Simulation summary

Calculations on Li on Ga's site next to Sn on Ga's site in wurtzite GaN (P63mc) (charge 0, spin 1/2, about C1 symmetry, nucleus: Ga with 4 N at 1.92 to 1.95 Å, 1.95 Å from the atom with the most spin) with r²SCAN on HSE06 geometries (remark: the isotropic part lacks core polarization; in a test radical the isotropic part was over 25% off the all-electron value) yield an isotropic ⁶⁹Ga hyperfine coupling a of -96.1 MHz and an axial ⁶⁹Ga hyperfine coupling b (A∥ = a + 2b) of 2.28 MHz.